Calculated properties

1. β-Si3N4, Ge_Si-V_Si, charge -1, spin 1/2, about C1 symmetry, nucleus: N with 3 Si at 1.73 to 1.75 Å, 2.84 Å from the atom with the most spin: PBEsol on HSE06 geometries isotropic hyperfine parameter A_iso of ¹⁴N 2.35 MHz, nitrogen-14 anisotropic hyperfine parameter (A∥ − a)/2 1.63 MHz, quadrupolar coupling constant C_Q for nitrogen-14 -1.71 MHz, site spin magnetisation (Voronoi-cell integration) 0.030 electrons
2. reaction IrF6* + Si* → IrF5* + SiF* on Si-terminated IrSi(011) (axes b < a < c): RPBE//rev-vdW-DF2 (remark: the path may rise further; only an estimate, as no saddle converged; further bonds break past the saddle) activation barrier with respect to the separately adsorbed reactants 0.33 eV
3. reaction MoH2Cp2* + H* → MoH2(Cp)* + CpH* on Mo(110): harmonic transition-state theory on rev-vdW-DF2 (remark: this method missed its lab check on barriers; the saddle is only one stage's, and another may be higher; DFT didn't follow the whole path) log10 k_b (s⁻¹ per site, unit coverages) at 300 °C 2.0
4. bare Ru(0001), MoCl5 adsorbed on a full inhibitor layer of (dimethylamino)trimethylsilane (bound by SiMe3(NMe2) → SiC5H14N* + ½ H2; 1.9 per nm²), 1.57 nm² cell, gas at 10 Pa: transition-state theory on optB88-vdW//r2SCAN+rVV10 (remark: not checked against measurements; the inhibitors move aside, over an unknown barrier; with estimated vibrations) log10 θ_mol,eq (fractional, non-reactive) at 400 °C 0.0
5. AlN, C_N defect, net magnetization 0 μB (q = +5), 1 μB (q = +4), metastable geometry for q = +4: HSE06 (remark: it has rearranged away from the named sites; an unsure charge correction; such values missed their lab check) Franck–Condon relaxation energy in charge state +5 after a vertical transition from charge state +4 1.02 eV, Huang–Rhys factor in charge state +5, starting from the geometry of charge state +4 25, effective phonon energy ħΩ in charge state +5, along the +5/+4 configuration coordinate 35 meV, Franck–Condon relaxation energy in charge state +4 after a vertical transition from charge state +5 1.11 eV, Huang–Rhys factor in charge state +4, starting from the geometry of charge state +5 23, effective phonon energy ħΩ in charge state +4, along the +5/+4 configuration coordinate 43 meV
6. L12 Al3Sc (#221), Zn_Sc defect: PBEsol (remark: not checked against measurements) hydrostatic strain-induced shift in formation energy at ΔV/V = -1.5% -1 meV, hydrostatic strain-induced shift in formation energy at ΔV/V = +1.5% -1 meV, E_f(ε) − E_f(0) for biaxial strain ε = -2% in the (001) plane -22 meV, E_f(ε) − E_f(0) for biaxial strain ε = +2% in the (001) plane -16 meV, strain-induced shift in formation energy, uniaxial stress along [100], ε = -1% -3 meV, strain-induced shift in formation energy, uniaxial stress along [100], ε = +1% -2 meV
7. TaC (#225), O randomly substituted for C, 12% of C sites, equivalent to 5.8 per 100 total lattice sites: r2SCAN on PBEsol geometries rough proportion of the projected density of states (PDOS) at the Fermi energy due to tantalum 86 %, rough proportion of the projected density of states (PDOS) at the Fermi energy due to carbon 11 %, rough proportion of the projected density of states (PDOS) at the Fermi energy due to oxygen 2 %
8. amorphous phase of InGaZnO4 (270 K/ps quench), Ga atom (neighbours O at 1.83, 1.87, 1.89 and 1.90 Å; nearest metal Zn at 2.94 Å; 4.63 Å from the defect) at an O vacancy (charge +1; the missing O was bonded to 1 In, 1 Ga and 2 Zn; nearest metals Ga at 1.8 Å, In at 2.1 Å, Zn at 2.3 Å, Zn at 2.5 Å and In at 3.6 Å): LAK on r2SCAN geometries (remark: a learned potential made the glass; this form is never the stable one in HSE06) s-like net spin within the atom's PAW radius 0.003 electrons, p-electron spin moment of the atom within its PAW sphere 0.005 electrons, d-projected spin population within the atomic PAW sphere 0.001 electrons